Computed values

According to r2SCAN+rVV10, cubic BaF<sub>2</sub>(110) covered by tetragonal ZrAl<sub>3</sub>(101) has a shortest interatomic distance across the interface of 1.84 Å and an interface dipole of 2.55 eV.

At the r2SCAN+rVV10 level, rhombohedral B<sub>6</sub>P(10-11) covered by cubic LaRh<sub>2</sub>(110) shows a shortest interatomic distance across the interface of 2.06 Å and an interface dipole of -2.08 eV.

According to r2SCAN+rVV10 with HSE06 band edges, the Ni(111)/Sr-terminated SrZrO<sub>3</sub>(010) (orthorhombic perovskite structure) interface has a Φ<sub>Bn</sub> of 2.09 eV.

According to r2SCAN+rVV10, tetragonal SnO<sub>2</sub>(110) covered by cubic GaP(110) has a work of separation (WoS) of 1.51 J/m^2, a shortest interatomic distance across the interface of 1.67 Å and an interface dipole of -0.86 eV.

According to r2SCAN, LaRu2 on AlGaN2(10-10) has an interface energy of 0.58 J/m^2.

At the r2SCAN+rVV10 with dielectric-dependent hybrid r2SCAN band edges level, cubic AlSb(110)/chalcopyrite AgAlTe<sub>2</sub>(110) (remark: not checked against measurements) shows a valence-band edge of the film above that of the substrate of 0.56 eV and a conduction-band edge of the film above that of the substrate of -0.04 eV.

At the r2SCAN+rVV10 level, P63/mmc LiNbO2(0001) on Pca21 HfO2(210) shows a work of separation (WoS) of 1.72 J/m^2, a shortest interatomic distance across the interface of 1.76 Å and an interface dipole of -2.36 eV.

At the r2SCAN+rVV10 with HSE06 band edges level, the Fe2P-type Pd<sub>2</sub>Si(10-10)/rhombohedral BaNiF<sub>6</sub>(11-20) interface (remark: this method failed a lab check: a barrier's change between two metals on one substrate) shows a Φ<sub>Bn</sub> of 0.54 eV and a Φ<sub>Bp</sub> of 3.44 eV.

At the r2SCAN+rVV10 with HSE06 band edges level, P21/c Pb2O3(100) on Fm-3m PbTe(110) shows a valence-band edge of the film above that of the substrate of -1.95 eV.

According to r2SCAN+rVV10, hexagonal K<sub>3</sub>P(0001) covered by orthorhombic perovskite BaTiO<sub>3</sub>(100) has a work of separation (WoS) of 1.09 J/m^2, a shortest interatomic distance across the interface of 2.38 Å and an interface dipole of 1.87 eV.

At the r2SCAN+rVV10 level, cubic GaN(100) covered by tetragonal YSi<sub>2</sub>(001) (remark: this method failed a lab check: work of separation) shows a work of separation (WoS) of 3.53 J/m^2.

According to r2SCAN+rVV10, Fm-3m BaF2(111) on monolayer WS2 (remark: this method missed its lab check) has an out-of-plane high-frequency dielectric constant of the film of 2.30.

At the r2SCAN level, the ZrO<sub>2</sub>–crystalline Nb<sub>3</sub>AlN<sub>4</sub> interface (remark: a learned potential made the glass; this method failed its lab check) shows a metal gate effective work function of 3.771 eV.

According to r2SCAN+rVV10 with HSE06 band edges, P63/mmc RhTe(10-11) on P21/c As2Se3(010) (remark: this method failed a lab check: a barrier's change between two metals on one substrate) has a Φ<sub>Bn</sub> of 0.90 eV and a Φ<sub>Bp</sub> of 1.06 eV.

At the r2SCAN+rVV10 with HSE06 band edges level, PtSeS on Mo0.25W0.75Te2 (remark: this method failed a lab check: barrier for holes) shows a valence-band edge of the bottom layer above that of the top layer of 1.735 eV.

At the r2SCAN+rVV10 with HSE06 band edges level, trigonal SrMg<sub>2</sub>As<sub>2</sub>(0001)/cubic GaAs(110) shows a valence-band edge of the film above that of the substrate of -0.56 eV and a conduction-band edge of the film above that of the substrate of -0.01 eV.